DFT results

When Mn3FeRh2 in P4/mmm is calculated with PBEsol, the density of states within about 0.2 eV of the Fermi level is 0.809 states/eV per atom, the spin polarisation near the Fermi level is 73.20 %, the shear modulus (Hill average) is 103.2 GPa, the Young's modulus (Hill average) is 266.8 GPa, the elastic constant C11 is 298.3 GPa and the elastic constant C12 is 168.0 GPa.